Within HSE06, ordered In$_{0.625}$Ga$_{0.375}$As (#6) is found to have a computed band gap of 0.5 eV.

Mn$_{4}$Mg$_{2}$Se$_{4}$TeS (#8) was studied in PBEsol+SOC, where its magnetic moment per atom equals 1.7 Bohr magnetons per atom.

Within SevenNet-l3i5 (machine-learned potential), Al$_{4}$SnFe$_{7}$ (#164) is found to have a second-order elastic constant C$_{44}$ of 49.97 GPa, a Poisson's ratio (Hill) of 0.366, a longitudinal sound velocity v$_{l}$ (polycrystalline) of 5.751 km s⁻¹, a polycrystalline transverse sound velocity of 2.642 km s⁻¹ and an elastic Debye temperature θ$_{D}$ of 377.0 K.

Al$_{4}$Ag$_{2}$PtCo (#99) was studied in LDA, where its D(E) averaged from about 0.2 eV below to about 0.2 eV above E$_{F}$ equals 0.387 states/eV per atom, its spin polarisation of the electronic states near the Fermi level equals -11.89 % and its maximum spin magnetic moment on a single atom equals 0.458 μB.

SnTaHfS$_{6}$ (#156) was studied in HSE06+D3(BJ), where its computed band gap equals 0.0 eV.

Cd$_{3}$Pt$_{3}$Sc$_{2}$Zr (#38) was studied in r²SCAN+D3(BJ), where its heat of formation equals -0.8 eV atom⁻¹.

Within PET-OMAD-S (machine-learned potential), BeHg$_{3}$S$_{4}$ (#38) (remark: without LO-TO splitting) is found to have a top zone-centre optical mode of 487 1/cm.

ScLaOSe$_{2}$ (#129) was studied in TASK, where its optical transition energy (median) equals 5.885 eV.

Ag$_{2}$Mn$_{2}$AsS$_{6}$ (#15) was studied in PBEsol (remark: doubtful: the cells may differ in a second way, such as a distortion that only some of them made, so their differences needn't come from the stated change), where its magnetic moment per atom equals 0.4 Bohr magnetons per atom.

Within LDA (VWN), FeTa$_{3}$ (#223) is found to have a D(E) averaged from about 0.2 eV below to about 0.2 eV above E$_{F}$ of 0.750 states/eV per atom.

Ga$_{5}$P$_{2}$AsSb$_{2}$ (#44) was studied in HLE17, where its orientationally averaged effective hole mass (harmonic average) equals 0.086 m0.

Sn$_{4}$NiPd$_{2}$ (#166) was studied in HISS, where its volume equals 20 A^3/atom.

A-lanthana ([0001]–[1$\bar{1}$00] shear strain: +1.2%) was studied in WC, where its computed minimum direct band gap equals 3.895 eV. As measured, La2O3 (C-form, Ia-3) has an optical gap of 5.6 eV (film, onset of strong absorption, UV absorption edge).

Within PBEsol+D3(BJ), AlAgSTe (#5) (ordered C2 structure) (remark: doubtful) is found to have an orientationally averaged effective hole mass (harmonic average) of 0.630 m0.

Within r2SCAN, U2Cu4Bi5 (I4/mmm) (remark: not the ground state) is found to have a D(E) averaged from about 0.4 eV below to about 0.4 eV above E$_{F}$ of 0.708 states/eV per atom, a spin polarisation of the electronic states near the Fermi level of 52.82 % and a maximum spin magnetic moment on a single atom of 2.576 μB.

La$_{2}$MgBaO$_{5}$ (#71) was studied in MACE-MPA-0 (machine-learned potential) (remark: without LO-TO splitting), where its top zone-centre optical mode equals 656 1/cm.